DFT results

r2SCAN, with the LDA for the positron predicts that pyrochlore yttrium iridate has a positron bulk lifetime τb of 146.6 ps. r2SCAN, with the LDA for the positron gives tetragonal Ni₄Sn₂Sr in #140 a positron bulk lifetime τb of 149.7 ps. r2SCAN, with the LDA for the positron gives cubic Ag₃Ge₅P₆ in #217 a positron bulk lifetime τb of 203 ps. r2SCAN, with the LDA for the positron gives Zr2Ta3Ge4 in P21/c a positron bulk lifetime τb of 139 ps. r2SCAN, with the LDA for the positron predicts that Mn2Fe5Al in I4/mmm (vacancy: Fe1) has a positron bulk lifetime τb of 109 ps. r2SCAN, with the LDA for the positron gives cubic Mn₂O₇Tl₂ in #227 a positron bulk lifetime τb of 135.7 ps. r2SCAN, with the LDA for the positron predicts that tetragonal BaBe₂N₂ in #140 has a positron bulk lifetime τb of 171 ps. r2SCAN, with the LDA for the positron gives cubic Co₂FeGa in #225 (vacancy: Co) a positron bulk lifetime τb of 98 ps. r2SCAN, with the LDA for the positron predicts that orthorhombic CdPt₆Sc₅ in #71 (vacancy: Pt1) has a positron bulk lifetime τb of 131 ps. r2SCAN, with the LDA for the positron predicts that orthorhombic PdRb₂Se₂ in #71 has a positron bulk lifetime τb of 228 ps. r2SCAN, with the LDA for the positron predicts that Heusler Pd2ZrAl in Fm-3m has a positron bulk lifetime τb of 119 ps. r2SCAN, with the LDA for the positron gives kagome Fe₃Sn₂ (vacancy: Fe) a positron bulk lifetime τb of 170 ps. r2SCAN, with the LDA for the positron predicts that hexagonal InPt₂Tb in #194 has a positron bulk lifetime τb of 171 ps. r2SCAN, with the LDA for the positron gives orthorhombic BaCu₂SnSe₄ (copper barium tin selenide) in #40 a positron bulk lifetime τb of 254 ps. r2SCAN, with the LDA for the positron predicts that rhombohedral As₄CdIn₄Se in #160 has a positron bulk lifetime τb of 253 ps.